Computed values

## cubic nickel chromite
RPBE results
net magnetization: 0.57 Bohr magnetons per atom
measured: saturation moment per atom = 0.043 μB (spinel)

## T′-neodymium cuprate
B3LYP results
remark: 4f levels left out
calculated minimum direct band gap: 2.70 eV